{"formula": "regular silicon–oxygen bond near the interface of SiO2 on the polar faces of Al0.25Ga0.75N", "case": "1.6 Å into the amorphous SiO2 from interface 1, the metal face, (0001), of Al0.25Ga0.75N against SiO2, total charge 0, reaction: Si-O + H2O → Si-OH + H-O", "xc": "HSE06", "remark": "one path at one site in one model; may include a change elsewhere in the stack; not checked against measurements", "apparent reaction barrier measured from the isolated neutral site and gaseous H2O [eV]": 0.74, "energy of the reaction-path end point relative to the neutral site and H2O at infinite separation [eV]": -2.32}
{"formula": "regular Si–O bond in the interfacial region of HfSiO4 on Si(001)", "case": "0.1 Å into the Si from interface 1, the upper (001) face of Si against HfSiO4, total charge 0, reaction: among the atoms of Si-O + H2O, a step that breaks O-H and forms Si-O and O-H", "xc": "RPBE", "remark": "one path at one site in one model; a more direct path may be much lower; not checked against measurements", "apparent reaction barrier measured from the isolated neutral site and gaseous H2O [eV]": 2.33}